Calculated properties

We ran r2SCAN+rVV10 shifted to the HSE06 gap on triclinic C5H8NO8PSr2 in P-1 and found that its refractive index at 589 nm (at 40° from b) is 1.58, its refractive index at 589 nm (at 20° from c) is 1.64 and its refractive index at 589 nm (at 50° from b) is 1.66.
When tetragonal KPb2Br5 in I4/mcm is calculated with r2SCAN shifted to the HSE06 gap + SOC, the refractive index at 589 nm (across c) is 2.42 and the refractive index at 589 nm (along c) is 2.34. In experiments on KPb2Br5 (monoclinic, P21/c), the refractive index is 2.189 (at 630 nm, least principal value) and the refractive index is 2.247 (at 630 nm, greatest principal value).
We ran r2SCAN shifted to the HSE06 gap on monoclinic NaBa2Cu3S5 in C2/m and found that its refractive index at 589 nm (at 31° from c) is 2.46, its refractive index at 589 nm (along b) is 2.57 and its refractive index at 589 nm (at 39° from a) is 2.59.
We ran r2SCAN shifted to the HSE06 gap + SOC on tetragonal Cs2RbTaPo4 in I-42m and found that its refractive index at 589 nm (across c) is 2.86 and its refractive index at 589 nm (along c) is 2.89.
We ran r2SCAN shifted to the HSE06 gap on BaZrGeO5 in C2/c and found that its refractive index at 589 nm (nearly perpendicular to the bc plane) is 1.85, its refractive index at 589 nm (along b) is 1.89 and its refractive index at 589 nm (at 8° from c) is 1.93.
We ran r2SCAN shifted to the HSE06 gap on tetragonal Ac2ZnTiO6 in P4mm and found that its refractive index at 589 nm (across c) is 2.20 and its refractive index at 589 nm (along c) is 2.13.
We ran r2SCAN shifted to the HSE06 gap on Ca3TaN3 in Cmcm and found that its refractive index at 589 nm (along a) is 2.66, its refractive index at 589 nm (along b) is 2.62 and its refractive index at 589 nm (along c) is 1.13.
We ran r2SCAN shifted to the HSE06 gap on monoclinic Tl2Cu3RuF12 in C2/m and found that its refractive index at 589 nm (at 18° from c) is 1.71, its refractive index at 589 nm (along b) is 1.74 and its refractive index at 589 nm (at 14° from a) is 1.75.
We ran r2SCAN shifted to the HSE06 gap on monoclinic Na2TiO2S in C2/c and found that its refractive index at 589 nm (along a) is 1.89, its refractive index at 589 nm (perpendicular to the ab plane) is 2.01 and its refractive index at 589 nm (along b) is 2.12.
When monoclinic K2Zr(C2O4)3·2H2O in C2/c is calculated with r2SCAN+rVV10 shifted to the HSE06 gap, the refractive index at 589 nm (along b) is 1.56, the refractive index at 589 nm (at 21° from a) is 1.59 and the refractive index at 589 nm (at 33° from c) is 1.68.
We ran r2SCAN+rVV10 shifted to the HSE06 gap on orthorhombic HfP2Se6 in Fdd2 and found that its refractive index at 589 nm (along a) is 2.63, its refractive index at 589 nm (along b) is 2.77 and its refractive index at 589 nm (along c) is 3.01.
When CH3N4NaO2 in P21/c is calculated with r2SCAN+rVV10 shifted to the HSE06 gap, the refractive index at 589 nm (at 24° from a) is 1.45, the refractive index at 589 nm (at 42° from c) is 1.74 and the refractive index at 589 nm (along b) is 1.76.
When trigonal P (phosphorus) in P-3m1 is calculated with r2SCAN+rVV10 shifted to the HSE06 gap, the refractive index at 589 nm (across c) is 3.54 and the refractive index at 589 nm (along c) is 2.74. Experiment gives P (phase not stated) a refractive index of 2.72 (at 589 nm, in the basal plane, uniaxial form) and a refractive index of 3.15 (at 589 nm, along c, uniaxial form).
We ran r2SCAN+rVV10 shifted to the HSE06 gap on monoclinic Ba2CaNpS6 in P21/c and found that its refractive index at 589 nm (nearly perpendicular to the ab plane) is 2.91, its refractive index at 589 nm (along b) is 3.12 and its refractive index at 589 nm (at 9° from a) is 3.55.
When monoclinic Ti2TaO6 in C2/m is calculated with r2SCAN+U shifted to the HSE06 gap, the refractive index at 589 nm (along b) is 1.72, the refractive index at 589 nm (at 12° from c) is 2.48 and the refractive index at 589 nm (at 11° from a) is 2.57.
When triclinic C12H8F2OS in P-1 is calculated with r2SCAN+rVV10 shifted to the HSE06 gap, the refractive index at 589 nm (at 9° from a) is 1.58, the refractive index at 589 nm (at 26° from c) is 1.99 and the refractive index at 589 nm (at 47° from b) is 2.16.
We ran r2SCAN shifted to the HSE06 gap on orthorhombic SnB5O7F3 in Cmc21 and found that its refractive index at 589 nm (along a) is 1.70, its refractive index at 589 nm (along b) is 1.62 and its refractive index at 589 nm (along c) is 1.69.
When huntite-type LuAl3(BO3)4 is calculated with r2SCAN shifted to the HSE06 gap, the refractive index at 589 nm (across c) is 1.75 and the refractive index at 589 nm (along c) is 1.69.
When rhombohedral K4La3BiS8 in R-3m is calculated with r2SCAN+rVV10 shifted to the HSE06 gap, the refractive index at 589 nm (across c) is 2.46 and the refractive index at 589 nm (along c) is 2.27.
We ran r2SCAN shifted to the HSE06 gap on monoclinic LiCr5S8 in Cm and found that its refractive index at 589 nm (at 36° from c) is 3.20, its refractive index at 589 nm (at 52° from a) is 3.31 and its refractive index at 589 nm (along b) is 3.41.
When orthorhombic NaCaBr2Cl in Cmcm is calculated with r2SCAN+rVV10 shifted to the HSE06 gap, the refractive index at 589 nm (along a) is 1.80, the refractive index at 589 nm (along b) is 1.79 and the refractive index at 589 nm (along c) is 1.76.
We ran r2SCAN+rVV10 shifted to the HSE06 gap on orthorhombic Fr2Sb3 in Fmmm and found that its refractive index at 589 nm (along a) is 2.65, its refractive index at 589 nm (along b) is 2.42 and its refractive index at 589 nm (along c) is 2.59.
We ran r2SCAN shifted to the HSE06 gap on orthorhombic Li2SrAsH in Cmcm and found that its refractive index at 589 nm (along a) is 2.80, its refractive index at 589 nm (along b) is 2.88 and its refractive index at 589 nm (along c) is 3.01.
When monoclinic Th2CBr3 in C2/m is calculated with r2SCAN+rVV10 shifted to the HSE06 gap, the refractive index at 589 nm (at 19° from a) is 1.82, the refractive index at 589 nm (along b) is 2.22 and the refractive index at 589 nm (at 48° from c) is 2.48.
When trigonal HgSiAsH in P3m1 is calculated with r2SCAN+rVV10 shifted to the HSE06 gap, the refractive index at 589 nm (across c) is 3.46 and the refractive index at 589 nm (along c) is 2.79.
We ran r2SCAN shifted to the HSE06 gap on monoclinic LiCa2ReN4 in P21/m and found that its refractive index at 589 nm (along b) is 2.49, its refractive index at 589 nm (at 3° from c) is 2.52 and its refractive index at 589 nm (nearly perpendicular to the bc plane) is 2.59.
When In2MoO6 in P42/mnm is calculated with r2SCAN shifted to the HSE06 gap, the refractive index at 589 nm (across c) is 2.45 and the refractive index at 589 nm (along c) is 2.55.
We ran r2SCAN shifted to the HSE06 gap on rhombohedral BaZr4(AsO4)6 in R-3 and found that its refractive index at 589 nm (across c) is 1.72 and its refractive index at 589 nm (along c) is 1.75.
When monoclinic Ba8In6O17 in C2/m is calculated with r2SCAN shifted to the HSE06 gap, the refractive index at 589 nm (at 44° from a) is 2.04, the refractive index at 589 nm (along b) is 2.17 and the refractive index at 589 nm (at 44° from c) is 2.20.
We ran r2SCAN shifted to the HSE06 gap + SOC on PbBe2(BO3)2 in P-1 and found that its refractive index at 589 nm (at 46° from c) is 1.85, its refractive index at 589 nm (at 52° from b) is 1.88 and its refractive index at 589 nm (at 39° from a) is 1.90.
We ran r2SCAN shifted to the HSE06 gap on orthorhombic Na2SiP2 in Ibam and found that its refractive index at 589 nm (along a) is 2.64, its refractive index at 589 nm (along b) is 2.63 and its refractive index at 589 nm (along c) is 2.99.
When trigonal K3V5O14 (potassium pentavanadate) in P31m is calculated with r2SCAN shifted to the HSE06 gap, the refractive index at 589 nm (across c) is 2.19 and the refractive index at 589 nm (along c) is 2.03.